Simulation summary

HSE06 run on Sn2Ge5 (Cm) finished: DOS within ~0.4 eV of E_F = 0.039 states/eV per atom
SevenNet-l3i5 (machine-learned potential) run on F1 O4 Rb3 (I4/mmm), (110)-oriented surface, d_slab = 11.4 Å finished: E_surf = 0.12 J/m²
PBEsol run on C2 Nb1 Si1 (Pmn21) finished: DOS within ~0.2 eV of E_F = 0.468 states/eV per atom, Hill shear modulus = 59.45 GPa, Hill-averaged Young's modulus = 162.3 GPa, Hill-averaged Poisson ratio = 0.365, speed of sound (longitudinal, polycrystalline) = 7.477 km s⁻¹, polycrystalline transverse sound velocity = 3.446 km s⁻¹
HSE06+D3 run on Bi6 S2 Se4 Te3 (P-1) finished: atomic volume = 30.4 Å³/atom
HSE06 run on Al1 Cu2 In1 S1 Se3 (P1), neutral point defect Xe_i, 40-atom supercell, referenced to the pure elements (remark: doubtful: it includes the strain energy of another functional's geometry) finished: defect formation enthalpy ΔH_f = 4.92 eV
HSE12s run on MoCu5 (P4/mmm), (110) surface, 7.2 Å film (remark: doubtful: it includes the strain energy of another functional's geometry) finished: E_surf = 1.59 J/m²
r2SCAN run on Ge1 Ni1 Ta1 (Pnma) finished: a = 6.259 Å, unit-cell parameter b = 3.748 Å, cell length c = 7.148 Å, density = 12.37 g/cm3, average nearest-neighbor distance ⟨d_NN⟩ = 2.442 Å, closest atom–atom distance = 2.324 Å
PBEsol run on La2CuZn4Al3 (P-4m2) finished: formation enthalpy = -0.36 eV atom⁻¹